Calculated properties

PBEsol on HSE06 geometries predicts that a defect pair of an Al substitutional on Hf and a Ti substitutional on Hf (Al_Hf–Ti_Hf) in monoclinic hafnium oxide (P21/c) (charge 0, spin 1/2, about C1 symmetry, nucleus: O with 1 Ti at 1.89 Å and 2 Hf at 2.12 to 2.21 Å, 2.65 Å from the atom with the most spin) (remark: a lower, rearranged state exists; the sign means little, as η is near 1) has a ¹⁷O quadrupole coupling constant of 1.78 MHz.
HISS gives Mg on Ti's site in anatase TiO2 (I41/amd) (net spin 1 μB at charge -1 and 0 μB at charge -2) (remark: one charge is never the lowest (negative U); the carrier changes its orbital on the way; the host also self-traps holes; from an extrapolated curve; such barriers missed their lab check, and real ones can be far lower) a ΔEb for hole capture, q = -2 (classical, from potential energy curves along the configuration coordinate) of 0.00 eV.
rev-vdW-DF2 gives the band of the C-C stretch of CH3 bonded to C (mixed with the N-C stretch of CH2 bonded to C and N; the 3rd highest in wavenumber of 3 such; 2 modes per cell) at the reacting site after the step Hf(NEtMe)4 → Hf(NEtMe)3* + NEtMe* on unpassivated Si(100) reconstructed into asymmetric dimers with p(2×2) periodicity (cell area 1.2 nm²) (remark: the product may have lower forms) a harmonic vibrational frequency (intensity-weighted average) of 877 1/cm.
DFT-r2SCAN gives an O atom (bonded to 2 Ga and 1 Zn; 2.68 Å from the defect) at an O vacancy (charge +2; the missing O was bonded to 2 Ga and 2 Zn; nearest metals Ga at 2.2 Å, Ga at 2.4 Å, Zn at 2.5 Å, Zn at 2.8 Å and Ga at 3.4 Å) in amorphous oxide of Ga and Zn in the atomic ratio 5:1 (remark: not checked against measurements; a learned potential made the glass; without the cell's charged background, about 0.2 eV higher per unit of positive charge; with the core hole its sign may differ) an initial-state oxygen 1s core-electron binding energy minus its mean value in the film without defects of 0.39 eV and an O 1s binding energy shift in the initial-state approximation, relative to the same atom without the defect of 0.86 eV.
harmonic transition-state theory on RPBE//rev-vdW-DF2 gives the reaction Rh(MeCp)(chd)* → Rh(chd)* + (MeCp)* on Rh(111) precovered with 5.7 NH per nm² (1.57 nm² cell, chd: 1,3-cyclohexadiene) (remark: the barrier may be far too high, as the path may not begin at the reactant's lowest pose; DFT didn't follow the whole path; may be too fast, as any rise to the separated fragments isn't counted) a log10 of the unblocked reaction probability per gas-surface encounter at 300 °C (no blocking by the layer) of -30.7.
r2SCAN+rVV10 + harmonic transition-state theory on rescaled rev-vdW-DF2 geometries and vibrations gives outward migration of C at the γ-TiAl(110) surface with Al termination (indices of the four-atom cell, 1.5 C atoms/nm², from its most stable site up to 2.15 Å deep to that on the surface) (remark: not checked against measurements; the slab may have a lower magnetic state) a log10 of the rate coefficient in 1/s at 200 °C of -12.3, a log10 of the rate coefficient in 1/s at 300 °C of -7.9 and a log10 of the rate coefficient in 1/s at 400 °C of -4.7.
r2SCAN ΔSCF on r2SCAN+rVV10 geometries gives a Co atom (in C11H10Co2O5; bonded to 4 C and Co, and to 2 Mo of the surface) of the adsorbed product of the step CCTBA → CO* + C11H10Co2O5* (CCTBA dissociates at its Co-C bond) on bare Mo(110) (coverage 0.89 per nm²) (remark: not checked against measurements; the product may have lower forms; less sure for a transition metal in a compound) a core-level Co 2p3/2 binding-energy shift (relative to Co bonded to 5 C and Co in gaseous CCTBA, after adding the adsorbate-free surface's work function) of -3.28 eV, an initial-state part of the Co 2p3/2 shift (relative to Co bonded to 5 C and Co in gaseous CCTBA, after adding the adsorbate-free surface's work function) of -0.77 eV and a final-state (screening) part of the Co 2p3/2 shift (relative to Co bonded to 5 C and Co in gaseous CCTBA, after adding the adsorbate-free surface's work function) of -2.51 eV.
DFT-PBEsol predicts that Ge on 1L 1T-ZrS2 (one adsorbed atom) (remark: not checked against measurements) has an energy of adsorption from the free atom (negative for stable adsorption) of -3.298 eV.
DFT-r2SCAN gives an O atom (bonded to 3 In and 1 Ga; 3.69 Å from the defect) at interstitial H (charge -1; as H on metal; nearest metals Ga at 1.6 Å, In at 2.0 Å, In at 3.3 Å, Ga at 3.4 Å and Ga at 3.5 Å) in amorphous oxide of In and Ga in the atomic ratio 1:5 (remark: not checked against measurements; a learned potential made the glass; usually not the lowest form at this charge; without the cell's charged background, about 0.2 eV higher per unit of positive charge; with the core hole its sign may differ) an initial-state oxygen 1s core-electron binding energy minus its mean value in the film without defects of 0.20 eV and an O 1s binding energy shift in the initial-state approximation, relative to the same atom without the defect of 0.00 eV.
PBEsol on rescaled r2SCAN geometries gives a freestanding (100) thin film (t = 1.94 nm) of IrSi (iridium monosilicide) (Pnma) (21-atomic-layer slab, Si-terminated on both sides, unrelaxed spacing of 1.00 Å to the subsurface Ir layer) (remark: not checked against measurements) an excess energy with respect to bulk at 0 K of 0.257 eV/atom and an excess energy normalized by the nominal surface area at 0 K of 2.85 J/m^2.
r2SCAN molecular dynamics predicts that one impact of a neutral 25 eV Ar atom on α-cristobalite SiO2(101) with 4.9 single silanols per nm², after adding 2.5 HF per nm² (polar angle 0°, aim 0.1 Å from highest Si, trajectory clearing F at 0.4 Å above the top by 0.65 Å and Si at 1.1 Å below the top by 0.10 Å, T_slab = 0 K, depth origin at the host's highest atom, positive downward) (remark: the total energy wasn't well conserved; one trajectory, not a mean) has an E_kin of the slab at 64.2 fs of 9.17 eV, an E_kin of the slab at 104.7 fs of 8.10 eV, an E_kin of the slab at 148.2 fs of 6.56 eV, an E_kin of the slab at 193.2 fs of 6.32 eV, an E_kin of the slab at 238.2 fs of 4.71 eV and an E_kin of the slab at 278.7 fs of 4.52 eV.
DFT-r2SCAN gives the recoil ejection of GeH2 from the surface of dimerized Si0.5Ge0.5(100) (2×1) precovered with one H per dimer atom and loaded with an additional 2.4 HCl per nm² (entire GeH2 fragment knocked perpendicularly away from the surface, initially held by 2 Ge–Si bonds with its Ge atom 3.18 Å lower than the highest atom, lateral cell area 1.22 nm², 0 K) (remark: not checked against measurements) an energy cost of removing a neutral GeH2 group with both fragment and surface held rigid of 4.62 eV.
HSE06 on r2SCAN geometries predicts that an O atom (bonded to 3 Zn; 3.36 Å from the defect) at an O vacancy (charge +2; the missing O was bonded to 1 Ga and 3 Zn; nearest metals Ga at 2.1 Å, Zn at 2.4 Å, Zn at 2.4 Å, Zn at 2.6 Å and Zn at 3.3 Å) in amorphous oxide of Ga and Zn in the atomic ratio 1:2 (remark: such values missed their lab check; a learned potential made the glass; includes a lasting rearrangement of the glass) has a C_Q (e²qQ/h) of ¹⁷O of -2.79 MHz.
RPBE predicts that Pt at the coincidence interface of Ru(0001) with Ti-terminated TiN(111) (one solute atom per 1.01 nm², matched at 16:13 surface cells, rotated by 13.9°, TiN strained by 0.3% and 0.3%) (remark: the same calculation in r2SCAN missed its lab check; an idealized interface, with no sites tried inside the TiN; the conductor would break within itself first) has a change in ideal work of separation per segregant atom, Rice-Wang thermodynamic model, segregant on the TiN fracture surface (negative if embrittling) of -0.68 eV.
r2SCAN+rVV10 predicts that the layered hexagonal polymorph of AlN (kept unbuckled) containing 2.08% silicon in its cation sublattice and 2.08% carbon in its anion sublattice (zero external stress, random alloy modelled by one Al47SiCN47 SQS) has a CN_eff(C) of 4.6 and an average bond length of C of 1.927 Å.
DFT (LDA) gives KNbO3 with the perovskite structure ((110) film strained biaxially by +2%, Cm symmetry, apc ≤ bpc, monodomain, 0 K, clamped lattice) (remark: the same calculation in r2SCAN+rVV10 missed its lab check; functionals disagree over twofold along one direction; functionals give different space groups; the cell is polar, so this may be a frozen ferroelectric's response; one mode may be slightly unstable) a min. principal dielectric constant (static) of 24.3, an intermediate principal component of the diagonalized static dielectric tensor of 83.0 and a maximum principal static relative permittivity of 90.9.